Calculated properties

- Y₅PtZn₄ in P4/mmm, no. 123, (110) face, 5.0 Å thick layer: DFT-PBEsol calculated band gap 0.0 eV
- Co₄Zn in I4/m, no. 87, (110) face, 7.8 Å thick layer: DFT-HSE06 calculated band gap 0.0 eV
- Ag₂Cu₃Al₈ in Cmmm, no. 65, (110) face, 13.7 Å thick layer: HSEsol calculated band gap 0.0 eV
- RbTl₂F₇ in Cmmm, no. 65, (100) face, 10.3 Å thick layer: DFT-HSE06 calculated band gap 3.9 eV
- Mg2TiAu3 in P4/mmm: TM calculated band gap 0.0 eV
- In₃Ga₂PSb₄ in Imm2, no. 44: DFT (LDA) calculated band gap 0.0 eV
- HfSn₂S₆ in P3̄1m, no. 162, two-dimensional (2D) nanosheet, layer number N = 1: HSE06+D3 calculated band gap 2.0 eV
- Ni₂AuIn₄ in R3̄m, no. 166, (101̄1) face, 3.6 Å thick layer: DFT-HSE06 calculated band gap 0.0 eV
- FePd2Zn in P4/mmm, (110) surface, 5.9 Å film: DFT-HSE06 calculated band gap 0.0 eV
- HfRuFeGa in F4̄3m, no. 216: DFT-HSE06 calculated band gap 0.0 eV
- Rh₅Ge₂Si in Pbam, no. 55, (100) face, 10.7 Å thick layer: DFT-r2SCAN calculated band gap 0.0 eV
- AgBO2 in C2/c: DD-r2SCANH calculated band gap 4.3 eV
- Sn₂SSe₃ in P2/m, no. 10: DFT-HSE06 calculated band gap 1.5 eV
- Hf2Si, (10-10) film, about 12 Å thick: HSE12s calculated band gap 0.0 eV
- YPo in Fm3̄m, no. 225, (001) face, 12.5 Å thick layer: HISS calculated band gap 0.0 eV
- CsPbBr₃ in Cmcm, no. 63: DFT-PBEsol calculated band gap 2.6 eV